First-principles data

Si on Hf's site near the interface of monoclinic HfO2(001) on amorphous SiO2, 3.9 Å into monoclinic HfO2 from interface 1, site bonded to 7 O by TASK (remark: one site in one model; shallow levels aren't counted; includes a wider rearrangement of the stack) → stable charge with the Fermi level at the VBM of monoclinic HfO2 2 e, stable charge with the Fermi level at the CBM of monoclinic HfO2 -2 e
Al3YN4 in Cm, Y-site Pt, ordered alloy by DD-RSH-CAM (remark: a charge may not be stable) → lowest stable charge -3 e
gas-phase ion-pair formation e⁻ + SnMe3(NiPr2) → SnMe3⁻ + NiPr2⁺ (rearranged) + e⁻ by PBE0-D3(BJ)//ωB97X-D3(BJ) (remark: not checked against measurements) → thermochemical threshold energy at 0 K 5.69 eV
m-HfO2, interstitial Cu atom paired with Hf-site Y, charge -1, spin 1/2, about C1 symmetry, nucleus: Hf with 7 O at 2.04 to 2.26 Å, 4.28 Å from the atom with the most spin by DD-PBE0 on HSE06 geometries (remark: this charge is never the stable one) → net spin on the atom (in its Voronoi cell) 0.018 electrons
H diffusion along the Σ19 (116)[1-10] symmetric tilt grain boundary in bcc Mo by RPBE (remark: the same calculation in r2SCAN missed its lab check) → migration barrier of the interstitial H (along [1-10]) 0.15 eV, migration barrier of the interstitial H (along [33-1]) 1.08 eV
β-Si3N4(0001) with surface densities of 6.0 nm⁻² for NH2 and 6.0 nm⁻² for NH, band of the rock of CH2 bonded to C and N (mixed with the rock of CH3 bonded to C; the lower in wavenumber of 2 such; one mode per cell) at the reacting site after the step N-Hf(NH2)(NEtMe)2* + NH3 → N-Hf(NH2)2(NEtMe)* + HNEtMe (earlier: Hf(NEtMe)4 binds at N-H and loses NEtMe as HNEtMe, then NH3 replaces the grafted group's NEtMe with NH2, releasing HNEtMe), cell covering 1.5 square nanometres by r²SCAN+rVV10 (remark: the product may have lower forms) → share of the named motion in the band 41 %
perovskite BaZrO3 with 1 Zn for Ba in 8 formula units, stress-free, space group P1, pseudocubic axes a ≤ b ≤ c, single domain at 0 K and fixed strain by DFT-LDA (remark: the same calculation in r2SCAN+rVV10 missed its lab check; the cell is polar, so this may be a frozen ferroelectric's response) → lowest principal static permittivity 31.2, middle principal static permittivity 33.2, highest principal static permittivity 39.4
a Ga dangling bond (backed by three N) with added H near the interface of SiO2 on the polar faces of GaN, 0.6 Å into the GaN from interface 1, the Ga face, (0001), of GaN against SiO2 by r2SCAN meta-GGA (remark: one site in one model; a lower structure may be missing; a form with H as a separate proton is probably lower; not checked against measurements) → binding energy (positive if bound) relative to interstitial H 4.8 Å into the GaN (Fermi level at the VBM of GaN) -1.33 eV